Computed values

PBE+D3(BJ) predicts that an ultrathin sheet of antimony telluride has an electron affinity χ of 4.25 eV.
PBEsol predicts that monoclinic Zn4HgS3Se2 (Cm, #8) (+1% (0001) biaxial strain) has a calculated Eg^dir of 0.213 eV.